Computed values

DD-r2SCAN predicts that interstitial Au in monoclinic HfO2 (P21/c) (net spin 1 μB at charge +2 and 0 μB at charge +1) (remark: one charge is never the lowest (negative U); one vibration describes it poorly; such values missed their lab check) has a HR factor, q = +2, starting at the q = +1 geometry of 130, an effective vibrational quantum ħΩ at charge +2 along the generalized coordinate Q between charge states +2 and +1 of 12 meV, a HR factor, q = +1, starting at the q = +2 geometry of 120, an effective vibrational quantum ħΩ at charge +1 along the generalized coordinate Q between charge states +2 and +1 of 12 meV and a PL FWHM (0 K, electron capture, initial charge +2) of 0.39 eV. DFT-HSE06 predicts that Ge on Si's site in alpha-quartz SiO2 (P3221) (net spin 0 μB at charge 0 and 1 μB at charge -1) (remark: the same atoms are lower as another defect; one vibration describes it poorly; from an extrapolated curve; such values missed their lab check) has a HR factor, q = -1, starting at the q = 0 geometry of 65.